Calculated properties

compound; system; theory; remark; ΔEB(Ni 2p3/2) relative to the substrate line [eV]
bare Pnma-NiSi(010) (shortest cell edge along b); "surface Ni atom (bonded to 4 Si, and to Cl and Zr of the adsorbate; level with the adsorbate-free surface's top heavy atom; one of 2 alike) beside intact adsorbed ZrCl4, adsorbate coverage of 0.89 per nm²"; PBEsol ΔSCF on r2SCAN+rVV10 geometries; "its lab check passed, but had no case like this; the thin slab distorts; the surface is metastable, as it has a lower form; a bond of the surface opens"; -0.92